Computed values

Formula & Space group & Method & Result \\
\hline
Ba1 Ni1 O8 Ru2 & C2/m & r²SCAN+U & bulk modulus divided by modulus of rigidity 2.23; speed of sound (longitudinal) 3.71 km/s; transverse sound velocity 1.97 km/s; average elastic wave velocity v$_{m}$ 2.20 km/s; Debye temp. 263 K; minimum lattice contribution to the thermal conductivity 0.69 W/m-K \\
Ba2 La1 Mn1 Te5 & Cmc2$_{1}$ & r²SCAN+rVV10 & Mn-projected spin moment magnitude from a calculation with spin-orbit coupling 4.16 Bohr magnetons \\
Y2Ni2Zn3 & C2/m & r2SCAN & real permittivity ε′ at 633 nm -3.8; imaginary relative permittivity (2nk) at 633 nm 17 \\
MnNi14As & P4/mmm & r2SCAN & average Bader volume of Mn 10.0 Å3; average Bader volume of Ni 10.7 Å3; average Bader volume of As 13.9 Å3 \\
Hf1 Na2 O8 P2 & P$\bar{3}$ & r2SCAN & Na-site V$_{zz}$ -1.84 ×10²¹ V/m²; sodium electric field gradient (EFG) asymmetry parameter 0.00; Na quadrupolar coupling magnitude 4.62 MHz; position of the highest-frequency peak in the sodium NQR spectrum 2.31 MHz; Hf-site V$_{zz}$ -5.28 ×10²¹ V/m²; hafnium electric field gradient (EFG) asymmetry parameter 0.00 \\
I1 O6 Pb1 Rh1 & P312 & r2SCAN & calculated E$_{gap}$ 1.28 eV \\
Se8 Ti5 Tl1 & C2/m & r2SCAN & absorption cross section per particle volume (C$_{abs}$/V) for a small sphere immersed in water, 400 to 700 nm 10 μm²/μm³; absorption cross section per particle volume (C$_{abs}$/V) for a small sphere immersed in water, 700 to 1350 nm 7.9 μm²/μm³ \\
Bi1 Rh1 Sr1 & Pnma & r²SCAN+rVV10 & V/N 24.8 Å³/atom \\